Computed values

HSE12s run on La3Pt3InSn2 (space group No. 38) finished: average volume per atom = 24 Å3/atom
MACE-MPA-0 (machine-learned potential) run on CaAgGe2 (space group No. 62) finished: average volume per atom = 22 Å3/atom
HSE run on ordered FeSi1.75Ge0.25 (space group No. 44) finished: average volume per atom = 14 Å3/atom
HSEsol run on Ti4SnN2O (space group No. 38) finished: average volume per atom = 12 Å3/atom
GGA-PBEsol run on Co2Pt2Cu3 (space group C2/m) finished: average volume per atom = 12 Å3/atom
r²SCAN run on NbPt (space group No. 51) finished: average volume per atom = 16 Å3/atom
GGA-PBEsol run on Cu4Mg2SiGeSe8 (space group No. 38) finished: average volume per atom = 22 Å3/atom
PET-OMat-S (machine-learned potential) run on ZrNbFe3Co (space group No. 160) (remark: not the ground state) finished: average volume per atom = 14 Å3/atom
r2SCAN+SOC run on Pt6Al5In3Si (space group No. 146) finished: average volume per atom = 17 Å3/atom
r2SCAN+SOC run on RuIn2 (space group P4/mmm) finished: average volume per atom = 21 Å3/atom
PET-OMat-S (machine-learned potential) run on SrHN (space group Pnma) (remark: doubtful: it relaxed to a cell whose proportions differ from the given one's by over 8%) finished: average volume per atom = 15 Å3/atom
PET-OMat-S (machine-learned potential) run on TiMoSi (space group No. 189) finished: average volume per atom = 15 Å3/atom
SevenNet-l3i5 (machine-learned potential) run on HfIn2 (space group No. 141) finished: average volume per atom = 22 Å3/atom
GGA-PBEsol run on PtCo2CuRu4 (space group No. 99) finished: average volume per atom = 13 Å3/atom
PET-OMAD-S (machine-learned potential) run on La2Pt2In (space group No. 127) finished: average volume per atom = 24 Å3/atom
HSE run on Mg4La4BiSb3O2 (space group No. 38) finished: average volume per atom = 23 Å3/atom
GGA-PBEsol run on V12ZnHg3N2 (space group I4mm) finished: average volume per atom = 13 Å3/atom
GGA-PBEsol run on Ni8Pd2Al5Ga (space group No. 139) finished: average volume per atom = 12 Å3/atom
PET-MAD-S 1.6 (machine-learned potential) run on NbCu2 (space group P6/mmm) finished: average volume per atom = 14 Å3/atom
PET-OMAD-S (machine-learned potential) run on Nb2WMo6 (space group No. 12) finished: average volume per atom = 16 Å3/atom
HSE run on NbZrTi2As2 (space group No. 63) finished: average volume per atom = 17 Å3/atom
MACE-MPA-0 (machine-learned potential) run on SnZrO3 (space group No. 99) finished: average volume per atom = 15 Å3/atom
SevenNet-0 (machine-learned potential) run on Sc3CoIn3Ge2 (space group P-62m) finished: average volume per atom = 20 Å3/atom
r²SCAN run on Cu3Al (space group No. 194) finished: average volume per atom = 12 Å3/atom